Simulation summary

W7Ag (#65) by rev-vdW-DF2 (remark: doubtful: it includes the strain energy of another functional's geometry) -> ΔHf 0.17 eV/atom
HfTi2Fe3IrRh2Ga3 (Cm) by r2SCAN -> ΔHf -0.57 eV/atom
Sc4InBiN2 (#187) by HSE06 (remark: doubtful: it includes the strain energy of another functional's geometry) -> ΔHf -1.26 eV/atom
Mn2CoNi3Au2N (#42) by SevenNet-l3i5 (machine-learned potential) (remark: doubtful: it relaxed to a cell whose proportions differ from the given one's by over 8%) -> ΔHf -0.02 eV/atom
BaPd2P4 (#139) by r2SCAN -> ΔHf -0.76 eV/atom
Pb6S5Te (#10) by MACE-MPA-0 (machine-learned potential) -> ΔHf -0.50 eV/atom
Sc3PdGaSn (I4/mmm) by PBEsol -> ΔHf -0.71 eV/atom
6H-BaFeO3 (P63/mmc) by HSE06 (remark: doubtful: it includes the strain energy of another functional's geometry) -> ΔHf -1.99 eV/atom
Pt3S2Te4, two-dimensional (2D) nanosheet by PET-MAD-S 1.6 (machine-learned potential) -> ΔHf -0.39 eV/atom
CsTlTe (P3m1) by PET-MAD-S 1.6 (machine-learned potential) -> ΔHf -0.83 eV/atom
U4Ir4GaSn (#83) by MACE-MPA-0 (machine-learned potential) -> ΔHf -0.50 eV/atom
BaCo2Ga5 (Immm) by N12 (remark: doubtful: it includes the strain energy of another functional's geometry) -> ΔHf -0.41 eV/atom